Crystal	System	Method	Remark	Nearest-neighbor distance of La [Å]
an extra La atom in amorphous HfO2	charge +3, mean over cells' lowest sites	DFT (r2SCAN)	this method missed its lab check; a learned potential made the glass	2.30
Si-rich a-SiN:H (13% H) containing one added La atom	q = +1, ensemble mean over amorphous models, lowest-energy site in each	DFT (r2SCAN)	this method missed its lab check; the glass is a bond-switching model	2.27
an extra La atom in amorphous Si4O5N2	charge 0, mean over cells' lowest sites	DFT (r2SCAN)	this method missed its lab check; a learned potential made the glass	2.26